r²SCAN+rVV10 predicts that a neutral Sb atom on As's site in bare GaAs(001)-β2(2×4) (2.55 nm² slab cell) has a ⟨d(Sb–host)⟩ for the bonds of Sb in the top atomic layer of 2.66 Å, a mean length of the Sb atom's bonds to the host (in the third atomic layer (a fourfold site)) of 2.65 Å, a mean length of the Sb atom's bonds to the host (in the third atomic layer (a threefold site next to one anion)) of 2.67 Å, a mean length of the Sb atom's bonds to the host (in the fifth atomic layer) of 2.61 Å and a mean length of the Sb atom's bonds to the host (in the seventh atomic layer) of 2.59 Å.
r²SCAN+rVV10 gives a neutral Sb atom on Si's site in clean Si(001)-2×1, with its top two layers of Ge (2.36 nm² cell) a mean length of the Sb atom's bonds to the host (in the third atomic layer (between the dimer rows)) of 2.60 Å, a mean length of the Sb atom's bonds to the host (in the fourth atomic layer (between the dimer rows)) of 2.58 Å, a mean length of the Sb atom's bonds to the host (in the fourth atomic layer (under a dimer row)) of 2.56 Å, a mean bond length ⟨d(Sb–host)⟩ for Sb at a site in the 6th atomic layer of 2.56 Å and a mean length of the Sb atom's bonds to the host (in the ninth atomic layer) of 2.55 Å.
r²SCAN+rVV10 predicts that a neutral Sb atom on Ge's site in H-covered Ge(001)-2×1 (1.28 nm² cell) has a mean bond length ⟨d(Sb–host)⟩ for Sb at a site in the 6th atomic layer of 2.63 Å, a mean length of the Sb atom's bonds to the host (in the ninth atomic layer) of 2.63 Å and a mean length of the Sb atom's bonds to the host (in the top atomic layer, without that site's H) of 2.68 Å.
r²SCAN+rVV10 predicts that a neutral Sb atom on Si's site in H-terminated Si(001)-(2×1) under −3.0% biaxial strain (periodic cell with a 2.22 nm² cross section) has a mean length of the Sb atom's bonds to the host (in the top atomic layer, without that site's H) of 2.61 Å.
r²SCAN+rVV10 predicts that the reaction Sb (adatom) + As (top layer) → Sb (top layer) + As (adatom) (incorporation of an adatom) on clean Si(001)-(2×1) with its surface layer replaced by As (2.36 nm² slab cell) has a ⟨r⟩ of the Sb–host bonds with Sb in the adatom position of 2.64 Å and a mean antimony–host bond length with antimony in the outermost layer of 2.62 Å.